Simulation summary

crystal	space group	method	remark	highest Γ-point phonon frequency [cm⁻¹]
CaSrTi₂O₆	Amm2, No. 38	PBEsol	without LO-TO splitting	778